Simulation summary

Task: estimate the r2SCAN result for GeWO5 (Cm) (remark: doubtful).
Answer: direction-averaged hole mass m_h (harmonic mean) 3.264 m0

Task: estimate the LDA result for a free-standing 2D crystal of beta-zirconium nitride chloride (layer count 1).
Answer: direction-averaged hole mass m_h (harmonic mean) 3.594 m0

Task: estimate the PBE+D3(BJ) result for SnPtS4 (P2/m).
Answer: direction-averaged hole mass m_h (harmonic mean) 0.496 m0

Task: estimate the PBE result for YSc2In3N6 (C2/m) (remark: doubtful).
Answer: direction-averaged hole mass m_h (harmonic mean) 0.679 m0